alpha-CoSO4, biaxial ε∥ = -2.4%, (100) plane / DFT-PBE / magnetization M: 0.50 μB per atom
InFeO3 (indium iron oxide) (R32, #155), +3% strain applied along the [0001] axis / DFT-PBE / magnetization M: 0.00 μB per atom
Co3ZnF8 (P2/m), -3% uniaxial strain along [010] / DFT-PBE / magnetization M: 0.75 μB per atom
MnFeSeTe (Pmm2, #25) / DFT (LDA) / magnetization M: 0.88 μB per atom